Calculated properties

Q: What does r2SCAN+rVV10 give for a single Ru adatom on Mo(110) with Ti in a quarter of its top layer (remark: the added element's arrangement is assumed)?
A: The distance to the nearest Mo atom (at its lowest site) is 2.37 Å, the height above the clean surface's outermost atom (at its lowest site) is 1.71 Å, the Bader charge (at its lowest site) is -0.74 e and the magnitude of its Hirshfeld spin moment (at its lowest site) is 0.00 μB.